Calculated properties

crystal, case, method, remark, quadrupole coupling C_Q of ⁷¹Ga [MHz]
InGaZnO4 with an amorphous structure, "Ga atom (bonded to 4 O; 2.51 Å from the defect) at interstitial H (charge +1; as a hydroxyl; nearest metals Zn at 2.4 Å, Ga at 2.5 Å, In at 2.8 Å, In at 2.9 Å and Zn at 2.9 Å)", HSE06 on r²SCAN geometries, "such values missed their lab check; a learned potential made the glass; includes a lasting rearrangement of the glass; the sign means little, as η is near 1", 6.2